Simulation summary

NiCo5 intermetallic (P2/m) / HSE06 / average DOS within approximately ±0.2 eV of the Fermi level: 0.253 states/eV per atom / spin polarisation in the vicinity of the Fermi level: -19.75 % / maximum local spin moment: 2.180 Bohr magnetons
V5Os (Cmmm) / HSE03+SOC / average DOS within approximately ±0.2 eV of the Fermi level: 0.803 states/eV per atom
ZrZn2Ga (I4/mmm), on the lattice of ZrAu2Ga / OFR2 / average DOS within approximately ±0.2 eV of the Fermi level: 0.534 states/eV per atom / average electron speed at the Fermi level: 5.135 10⁵ m/s
L10 TaIr, uniaxial [100] strain of +1.5% / PBEsol / average DOS within approximately ±0.2 eV of the Fermi level: 0.730 states/eV per atom / average electron speed at the Fermi level: 6.368 10⁵ m/s / elastic strain energy: 4.016 meV/atom / uniaxial stress σ (positive in tension): 5.325 GPa
RhPd2Sn intermetallic (P4/mmm) / PBEsol / average DOS within approximately ±0.2 eV of the Fermi level: 0.978 states/eV per atom / average electron speed at the Fermi level: 2.844 10⁵ m/s / Voigt–Reuss–Hill shear modulus: 65.75 GPa / VRH-averaged elastic modulus E: 177.4 GPa / C11: 255.5 GPa / C12: 177.4 GPa
Y2WMo (P4mm) / r2SCAN / average DOS within approximately ±0.2 eV of the Fermi level: 0.944 states/eV per atom / average electron speed at the Fermi level: 3.307 10⁵ m/s / directionally averaged bare plasma frequency: 4.043 eV / in-plane Drude plasma frequency: 4.401 eV / Drude plasma energy ħω_p along the c axis: 3.211 eV / direction-averaged ρλ: 12.79 10⁻¹⁶ Ω m²
BaCrNiAs2 (barium chromium nickel arsenide) (I-4m2), +3.6% (100) biaxial strain / LDA / average DOS within approximately ±0.2 eV of the Fermi level: 0.596 states/eV per atom / spin polarisation in the vicinity of the Fermi level: 69.49 % / maximum local spin moment: 2.163 Bohr magnetons
Ni3Sn4 (C2/m), at 15 GPa / r²SCAN-L / average DOS within approximately ±0.2 eV of the Fermi level: 0.355 states/eV per atom
Sc2LaCu intermetallic (P4mm) / PBEsol+SOC / average DOS within approximately ±0.2 eV of the Fermi level: 1.816 states/eV per atom / maximum local spin moment: 0.000 Bohr magnetons
TiPtAl (P63/mmc), +2.4% uniaxial strain along [11-20] / r²SCAN+SOC / average DOS within approximately ±0.2 eV of the Fermi level: 0.612 states/eV per atom
La3AlO (lanthanum aluminum oxide) (Pm-3m) / HISS (remark: doubtful) / average DOS within approximately ±0.2 eV of the Fermi level: 0.388 states/eV per atom
Co2ZrGe2 (cobalt zirconium germanide) (I4/mmm), +0.8% (110) biaxial strain / optB88-vdW / average DOS within approximately ±0.2 eV of the Fermi level: 0.646 states/eV per atom